Calculated properties

Compound & Case & Functional & Remark & Result \\
\hline
Mo self-diffusion along the Σ13 (431)[-111] symmetric tilt grain boundary in bcc Mo & - & r2SCAN & this method missed its lab check & diffusion activation energy along [$\bar{1}$11], including any defect formation 2.72 eV; diffusion activation energy along [2$\bar{5}$7], including any defect formation 2.72 eV; activation energy in the easiest direction minus the bulk value -1.70 eV \\
Ru diffusing along the (11$\bar{2}$2) grain boundary with symmetric tilt about [1$\bar{1}$00] in hexagonal close-packed Ru & - & RPBE & the same calculation in r2SCAN missed its lab check & diffusion activation energy along [1$\bar{1}$00], including any defect formation 3.89 eV; diffusion activation energy along [11$\bar{2}$$\bar{3}$], including any defect formation 3.18 eV; activation energy in the easiest direction minus the bulk value -1.73 eV \\
Mo self-diffusion along the coincidence interface of Mo(110) with Si-terminated 3C-SiC(111) & commensurate 6:5 interface supercell, rotated 19.5°, SiC strained 2.3%/0.2% & r2SCAN & this method missed its lab check; an idealized interface & diffusion activation energy along [$\bar{1}$11], including any defect formation 2.40 eV; diffusion activation energy along [1$\bar{1}$2], including any defect formation 2.55 eV; activation energy in the easiest direction minus the bulk value -2.01 eV \\
Al diffusion along the fcc Cu Σ3[1$\bar{1}$0](111) STGB & - & r2SCAN & this method missed its lab check & diffusion activation energy along [1$\bar{1}$0], including any defect formation 1.90 eV; diffusion activation energy along [11$\bar{2}$], including any defect formation 1.90 eV; activation energy in the easiest direction minus the bulk value 0.01 eV; segregation-corrected activation energy difference, Q$_{gb}$ + E$_{seg}$ − Q$_{bulk}$ (easiest direction) 0.01 eV \\
volume diffusion of H in fcc Rh & - & r2SCAN & this method missed its lab check & Q$_{d}$, including any defect formation 0.38 eV \\
Ir self-diffusion along the Σ5 (310)[001] symmetric tilt boundary in fcc Ir & - & r2SCAN & this method missed its lab check & diffusion activation energy along [001], including any defect formation 2.15 eV; diffusion activation energy along [1$\bar{3}$0], including any defect formation 2.09 eV; activation energy in the easiest direction minus the bulk value -2.24 eV \\
Ag self-diffusion along the Σ5 (210)[001] symmetric tilt boundary in fcc Ag & - & PBEsol & the same calculation in r2SCAN missed its lab check & diffusion activation energy along [001], including any defect formation 0.64 eV \\
Co diffusion along the Σ5 (210)[001] symmetric tilt grain boundary in bcc Nb & - & r2SCAN & this method missed its lab check & diffusion activation energy along [001], including any defect formation 1.22 eV \\
grain boundary diffusion of Ga along the Σ5 (210)[001] symmetric tilt grain boundary in fcc Al & - & r2SCAN & this method missed its lab check & diffusion activation energy along [001], including any defect formation 0.74 eV; diffusion activation energy along [1$\bar{2}$0], including any defect formation 0.96 eV \\
Ge grain boundary diffusion along the Σ9 (221)[1$\bar{1}$0] symmetric tilt boundary in fcc Au & - & PBEsol & the same calculation in r2SCAN missed its lab check & diffusion activation energy along [1$\bar{1}$0], including any defect formation 0.69 eV; diffusion activation energy along [11$\bar{4}$], including any defect formation 0.82 eV \\
C diffusion along the Σ9 (114)[1-10] symmetric tilt grain boundary in bcc W & - & PBEsol & the same calculation in r2SCAN missed its lab check & diffusion activation energy along [1$\bar{1}$0], including any defect formation 1.82 eV; diffusion activation energy along [22$\bar{1}$], including any defect formation 3.83 eV; activation energy in the easiest direction minus the bulk value 0.25 eV; segregation-corrected activation energy difference, Q$_{gb}$ + E$_{seg}$ − Q$_{bulk}$ (easiest direction) -2.93 eV \\
Cu self-diffusion along the coincidence interface of Cu(111) with C-terminated 3C-SiC(-1-1-1) & commensurate 13:9 interface supercell, rotated 13.9°, SiC strained -1.4%/-1.4% & PBEsol & the same calculation in r2SCAN missed its lab check; an idealized interface & diffusion activation energy along [$\bar{1}$01], including any defect formation 1.29 eV; diffusion activation energy along [1$\bar{2}$1], including any defect formation 1.29 eV \\